| Compound | Symmetry | System | Functional | Result |
|---|---|---|---|---|
| Ru (ruthenium) | R$\bar{3}$m, No. 166 | - | WC | mean density of states in a window of roughly ±0.2 eV centred on E$_F$ 0.865 states/eV per atom; mean Fermi speed 5.412 10⁵ m/s |
| Ba$_2$SrWO$_6$ | C2/m, No. 12 | - | DFT-LDA | calculated min. direct gap 2.982 eV |
| Ti$_3$AlC | Pm$\bar{3}$m, No. 221 | vanadium substituting for Ti, 1 in 24 | r2SCAN+D3(BJ) | energy of substitution 0.79 eV |
| MgRuNiAl | F$\bar{4}$3m, No. 216 | neutral Mg on the Ni site, 32-atom cell | DFT (r2SCAN) | mean radial shift ⟨Δr⟩ of the defect's first neighbours (negative if inward) 0.101 Å; maximum host-atom displacement Δr$_{max}$ 0.110 Å |
| Cu$_3$AlTe$_4$ | P$\bar{4}$3m, No. 215 | Sn substituting for Al, 1 in 4 | MACE-MPA-0 (machine-learned potential) | energy of substitution 1.11 eV |
| WInO$_4$ | C2/m, No. 12 | - | DFT (PBEsol) | formation energy -1.92 eV per atom |
| Rb$_2$LiCrBr$_6$ | P$\bar{3}$m1, No. 164 | - | MS1 | magnetic moment per atom 0.30 μ_B/atom |
| ScPdGa | Pnma, No. 62 | (001) face, 3.7 Å film | DFT (PBEsol) | mean density of states in a window of roughly ±0.2 eV centred on E$_F$ 1.218 states/eV per atom |
| Cs$_2$Li$_3$I$_5$ | C2/m, No. 12 | (010) face, 4.7 Å film | hybrid DFT (HSE06) | calculated band-gap energy 5.07 eV |
| Ir6Te15Se | P-1 | far pair | rMS-RPBEl | mean density of states in a window of roughly ±0.4 eV centred on E$_F$ 0.321 states/eV per atom |
| HfZr$_2$TiS$_8$ | Pm, No. 6 | 2D slab, 2 layers | rVV10 | electron affinity 5.74 eV |
| Y$_2$Ru$_3$CoSi$_4$ | P$\bar{4}$m2, No. 115 | - | DFT (PBEsol) | mean density of states in a window of roughly ±0.4 eV centred on E$_F$ 0.491 states/eV per atom |